1. protolytic elimination of HCl from HfCl4 + CH3CH2OH to form Hf(CH3CH2O)Cl3 in the gas phase: ωB97M-V//ωB97X-D3(BJ) κ_Eckart (highest TS, 100 °C) 1, κ_Eckart (highest TS, 200 °C) 1, κ_Eckart (highest TS, 300 °C) 1, κ_Eckart (highest TS, 400 °C) 1
2. h-BN, oxygen–nitrogen defect pair (O_N–N_B), at the measured lattice, charge 0, spin 1/2, about Cs symmetry, nucleus: N with 2 N at 1.39 Å, part of the defect and with the most spin: DD-PBE0 on HSE06 geometries isotropic hyperfine parameter A_iso of ¹⁴N 42.9 MHz, dipolar hyperfine coupling T of ¹⁴N (A∥ = A_iso + 2T) 41.2 MHz, C_Q(¹⁴N) 4.61 MHz, site spin magnetisation (Voronoi-cell integration) 0.681 electrons